Computed values

Calculations on the etch step (*O)GeF3 + H2O(g) → *OH + GeF3(OH)(g) (H2O breaking the last Ge-O back bond; once the site has reacted with 2 HF; Ge in place of the reacting Si atom; the site also has a dative bond to *OH) on α-cristobalite SiO2(101) with 4.9 single silanols per nm² (1.63 nm² cell) with RPBE//r²SCAN+rVV10 (remark: not checked against measurements) yield an adsorption energy before reaction (negative if bound) of -0.18 eV, a reaction energy (from the separated reactants to the separated products) of -0.60 eV, a reaction energy (from the separated reactants to the separated products, at the best site found) of -0.64 eV, a reaction energy (from the separated reactants to the adsorbed products, before desorption) of -0.70 eV and a desorption energy of the gaseous product of 0.10 eV. With HSE06-D3(BJ)//r²SCAN+rVV10, we obtain for the etch step *Hf + *OH + HCl(g) + H2O(g) → *Hf-Cl + H2O(g) + H2O(g) (HCl turning OH into H2O, with H2O as the proton's relay) on a-HfO₂ with 6.7 OH/nm² (surface area of 1.19 nm² per cell) (remark: not checked against measurements; one patch of a glass that a learned potential made) a co-adsorption energy of both molecules before reaction (negative if bound) of -1.17 eV, a reaction energy (from the separated reactants to the separated products) of -0.70 eV, a reaction energy (from the separated reactants to the separated products, at the best site found) of -0.80 eV, a reaction energy (from the separated reactants to the adsorbed products, before desorption) of -1.86 eV and a desorption energy of both gaseous products of 1.17 eV.